Simulation summary

At the rVV10 level, a 2D form of C3NH5Br in P-1 (1-layer) (remark: doubtful) shows an effective mass of electrons of 2.21 m0.
According to r2SCAN, ordered KAuSe0.25S1.75 in Imm2 has an effective mass of electrons of 0.68 m0.
According to rev-vdW-DF2, a 2D form of SnZnSSe in R3m (3-layer-thick film) has an effective mass of electrons of 0.46 m0.
According to r2SCAN+D3(BJ), a 2D form of BiSBr in P21/m (3-layer-thick film) has an effective mass of electrons of 0.27 m0.
At the r2SCAN level, CuInSe2 in I-42m shows an effective mass of electrons of 0.26 m0. Experiment gives CuInSe2 (chalcopyrite, I-42d) an electron mass of 0.09 m_e (300 K, Faraday effect).
At the r2SCAN+D3(BJ) level, ordered SnS0.4Se1.6 in C2/m (remark: doubtful) shows an effective mass of electrons of 0.35 m0.
According to mTASK, Sr3STeSe in P2/m (remark: doubtful) has an effective mass of electrons of 0.39 m0.
According to PBEsol, BaBiS2F in P4/nmm has an effective mass of electrons of 0.18 m0.
According to rev-vdW-DF2, AuAlS2 in Ibam has an effective mass of electrons of 0.37 m0.
At the PBEsol level, Sr3AsSb in Pmmn shows an effective mass of electrons of 0.42 m0.
At the AM05 level, MgHfO3 in R-3 shows an effective mass of electrons of 1.93 m0.
At the LDA level, ordered ZrS1.75Se0.25 in Cm (remark: doubtful) shows an effective mass of electrons of 0.58 m0.
According to PBEsol, Ca2TiPb3O10 in P-1 has an effective mass of electrons of 0.31 m0.
At the PBEsol level, AlAsO4 in P21 shows an effective mass of electrons of 0.57 m0.
At the r2SCAN+rVV10 level, PbBiPO5 in P-1 shows an effective mass of electrons of 0.65 m0.
At the HISS level, BaYCuSe3 in P21/m shows an effective mass of electrons of 0.46 m0.
According to r2SCAN, NaAgF2 in C2/m has an effective mass of electrons of 0.98 m0.
At the PBEsol level, a 2D form of ordered BiSbS1.5Se1.5 in Pmc21 (1-layer) shows an effective mass of electrons of 0.15 m0.
At the TASK level, a sheet of H3OBr in R3m (3 layers) (remark: doubtful: the result may have an error that comes from the set-up or the analysis) shows an effective mass of electrons of 0.84 m0.
At the MGGAC level, a 2D form of PoHgSe2 in C2/m (3-layer-thick film) shows an effective mass of electrons of 0.34 m0.
According to rVV10, In3Ga3STe5 in Cm has an effective mass of electrons of 0.16 m0.
At the HSE06 level, a 2D form of ordered MoSe0.5Te1.5 in P2/m (1-layer) shows an effective mass of electrons of 0.54 m0.
At the r2SCAN level, CsHgBrCl2 in P21/m shows an effective mass of electrons of 0.57 m0.
At the PBEsol level, Cs2BaCdHgS4 in Cm shows an effective mass of electrons of 0.29 m0.